{"compound": "MgPd3O6 (magnesium palladium oxide)", "space_group": "#65", "system": "substitutional iridium impurity at the palladium site (6-fold site), 1 in 12", "method": "HSE", "remark": "doubtful: it includes the strain energy of another functional's geometry", "substitution energy E_sub [eV]": -1.13}